DFT results

## MnFeGe (Pnma, No. 62)
HSE06 results
remark: doubtful: it includes the strain energy of another functional's geometry
formation energy per atom: 0.01 eV atom⁻¹

## Pd₄Bi₃ (101) surface (I4/mmm, No. 139), 7.0 Å thick film
PBEsol results
surface energy per unit area: 0.96 J/m^2

## Pt2Cu (I4/mmm), (001) surface, 22.3 Å film
LDA+SOC results
surface energy per unit area: 2.44 J/m^2

## Cu₃NiSe₄ (P4̄3m, No. 215)
revTPSS results
calculated energy band gap: 0.00 eV

## Ca₂PdCuP₂ (P6̄m2, No. 187), platinum incorporated on the palladium sublattice (PtPd), 1 of 4 replaced
HSE06 results
remark: doubtful: it includes the strain energy of another functional's geometry
energy of substitution: -0.28 eV

## ordered HfSe₁.₇₅S₀.₂₅ (Pm, No. 6)
PET-OMat-S+D3(BJ) (machine-learned potential) results
VRH shear modulus G: 19.04 GPa
E_Hill: 47.64 GPa
max. Γ phonon freq. (computed cell): 290.8 1/cm
enthalpy of mixing ΔH_mix from the R3̄m end members HfS₂ and HfSe₂: 1.742 meV atom⁻¹
Poisson's ratio (Voigt–Reuss–Hill average): 0.251

## Sc2O3 (R-3c)
MN15 results
calculated energy band gap: 7.90 eV
lab value: Sc2O3 (Ia-3): band gap = 6.0 eV (approximate)

## FrTl₂Cl₃ (I4/mmm, No. 139), neutral vacancy on the francium sublattice (VFr), 30-atom supercell, referenced to the pure elements
HSE06 results
remark: doubtful: it includes the strain energy of another functional's geometry
defect formation energy: 4.88 eV

## ordered Hf₀.₈Zr₀.₂C (I4/mmm, No. 139), neutral hydrogen in an interstitial position (Hᵢ), simulation box of 50 atoms
r²SCAN+SOC results
electronic DOS in a window of about ±0.4 eV centered on the Fermi energy: 0.116 states/eV per atom

## V3C (Cmcm), Ta substituting for V (15-fold site), 1 in 18
HSE06 results
electronic DOS in a window of about ±0.4 eV centered on the Fermi energy: 0.345 states/eV per atom

## GaAl₂P₂As (Cm, No. 8), neutral vacancy on the phosphorus sublattice (VP) (next to 2 Al and 2 Ga), simulation box of 36 atoms
r²SCAN results
calculated largest energy gap near the Fermi level: 0.897 eV
calculated energy gap between occupied and unoccupied states: 0.000 eV

## ordered PbS₀.₂Te₀.₈ (010) surface (C2/m, No. 12), 4.5 Å thick film
PBEsol results
E_vac − E_VBM: 4.55 eV